Simulation summary

1. Ni9PbGe2 (space group P-3m1): optPBE-vdW (remark: doubtful: it includes the strain energy of another functional's geometry) enthalpy of mixing ΔH<sub>mix</sub> from the Pm-3m end members Ni<sub>3</sub>Ge and Ni<sub>3</sub>Pb 32.10 meV atom⁻¹